| compound | symmetry | case | method | remark | result |
|---|---|---|---|---|---|
| K2TaNbO6 | P4/mmm | +0.5% biaxial strain in the (110) plane | DFT (PBEsol) | without LO-TO splitting | ω_max(Γ) 799 1/cm |
| Hf2SnSiO8 | I-4m2 | +2.4% uniaxial strain along [110], other dimensions held | DFT (PBE) | - | reciprocal of the direction-averaged inverse hole effective mass 3.867 m₀; axial stress under uniaxial loading (tensile positive) 5.566 GPa |